First-principles data

Formula, Space group, Method, Calculated least direct gap [eV], Density [g/cm³]
Cd1 Pb1 Se1 Te1, No. 160, HSE06+D3, 1.36, 8.10